PBEsol predicts that interstitial O at the coincidence interface of B20 CoSi(001) with Ta-terminated WC-type TaN(0001) (one solute atom per 1.54 nm², matched at 8:21 surface cells, rotated by 0°, TaN strained by -0.5% and -1.5%) (remark: not checked against measurements; an idealized interface, with no sites tried inside the TaN; the interface was relaxed in a higher electronic state) has a minimum segregation energy over all sites, referenced to an interstitial site in bulk CoSi (negative = attractive) of -3.76 eV.